- Y$_{2}$W$_{2}$O$_{9}$ in Pbcn: r²SCAN shifted to the HSE06 gap refractive index at long wavelengths 2.12, electronic permittivity 4.48, refractive index at 589 nm 2.17, birefringence at long wavelengths 0.074, birefringence at 589 nm 0.085, Abbe number 27
- TlAlP$_{2}$S$_{7}$ in C2: r²SCAN shifted to the HSE06 gap refractive index at long wavelengths 2.32, electronic permittivity 5.38, refractive index at 589 nm 2.43, birefringence at long wavelengths 0.126, birefringence at 589 nm 0.158, Abbe number 16
- K$_{2}$NpTe$_{3}$ in C2/m: r²SCAN+rVV10 shifted to the HSE06 gap refractive index at long wavelengths 2.51, electronic permittivity 6.28, refractive index at 589 nm 3.16, birefringence at long wavelengths 0.219, birefringence at 589 nm 0.887, onset of direct absorption at 1 per μm 1.81 eV
- CsNaSnBr$_{6}$ in P312: r²SCAN+rVV10 shifted to the HSE06 gap refractive index at long wavelengths 1.74, electronic permittivity 3.03, refractive index at 589 nm 1.79, birefringence at long wavelengths 0.003, birefringence at 589 nm 0.008, Abbe number 18
- silver chromium disulfide (AgCrS$_{2}$) in R$\bar{3}$m: r²SCAN shifted to the HSE06 gap refractive index at long wavelengths 2.80, electronic permittivity 7.85, refractive index at 589 nm 3.15, birefringence at long wavelengths 0.082, birefringence at 589 nm 0.045, onset of direct absorption at 1 per μm 2.52 eV
- RbAgInBr6 in C2: r²SCAN+rVV10 shifted to the HSE06 gap refractive index at long wavelengths 2.07, electronic permittivity 4.27, refractive index at 589 nm 2.15, birefringence at long wavelengths 0.410, birefringence at 589 nm 0.259, onset of direct absorption at 1 per μm 1.25 eV
- Na$_{7}$O$_{2}$(PO$_{4}$) in Ibam: r²SCAN shifted to the HSE06 gap refractive index at long wavelengths 1.57, electronic permittivity 2.47, refractive index at 589 nm 1.61, birefringence at long wavelengths 0.063, birefringence at 589 nm 0.075, Abbe number 17
- NaTlB2Cl8 in R-3: r²SCAN+rVV10 shifted to the HSE06 gap refractive index at long wavelengths 1.79, electronic permittivity 3.19, refractive index at 589 nm 1.81, birefringence at long wavelengths 0.008, birefringence at 589 nm 0.009, Abbe number 42
- Hf$_{2}$ZrSe$_{6}$ in C2/m: r²SCAN+rVV10 shifted to the HSE06 gap refractive index at long wavelengths 3.09, electronic permittivity 9.57, refractive index at 589 nm 4.28, birefringence at long wavelengths 0.582, birefringence at 589 nm 1.502, onset of direct absorption at 1 per μm 1.94 eV
- LiDy$_{2}$CuO$_{2}$Se$_{2}$ in P$\bar{4}$m2: r²SCAN shifted to the HSE06 gap refractive index at long wavelengths 2.43, electronic permittivity 5.90, refractive index at 589 nm 2.56, birefringence at long wavelengths 0.095, birefringence at 589 nm 0.128, Abbe number 14
- Pr$_{5}$O$_{4}$(TeO$_{3}$)$_{2}$Br$_{3}$ in C2/m: r²SCAN shifted to the HSE06 gap refractive index at long wavelengths 2.00, electronic permittivity 4.00, refractive index at 589 nm 2.05, birefringence at long wavelengths 0.088, birefringence at 589 nm 0.097, Abbe number 29
- Rb$_{2}$KPu$_{3}$O$_{12}$ in R$\bar{3}$m: r²SCAN shifted to the HSE06 gap refractive index at long wavelengths 2.15, electronic permittivity 4.62, refractive index at 589 nm 2.33, birefringence at long wavelengths 0.190, birefringence at 589 nm 0.361, onset of direct absorption at 1 per μm 2.91 eV
- K$_{2}$LiPdF$_{6}$ in I4/mmm: r²SCAN shifted to the HSE06 gap refractive index at long wavelengths 1.60, electronic permittivity 2.55, refractive index at 589 nm 1.63, birefringence at long wavelengths 0.032, birefringence at 589 nm 0.027, onset of direct absorption at 1 per μm 3.30 eV
- La$_{3}$FeAlS$_{7}$ in P6$_{3}$: r²SCAN shifted to the HSE06 gap refractive index at long wavelengths 2.34, electronic permittivity 5.49, refractive index at 589 nm 2.43, birefringence at long wavelengths 0.017, birefringence at 589 nm 0.021, Abbe number 20
- KCa$_{2}$Cd$_{2}$Sb$_{3}$ in Pnma: r²SCAN+rVV10 shifted to the HSE06 gap refractive index at long wavelengths 3.34, electronic permittivity 11.2, refractive index at 589 nm 4.06, birefringence at long wavelengths 0.082, birefringence at 589 nm 0.194, onset of direct absorption at 1 per μm 1.08 eV
- C14H10MnN6O4 in Cc: r²SCAN+rVV10 shifted to the HSE06 gap refractive index at long wavelengths 1.67, electronic permittivity 2.80, refractive index at 589 nm 1.71, birefringence at long wavelengths 0.129, birefringence at 589 nm 0.139, Abbe number 30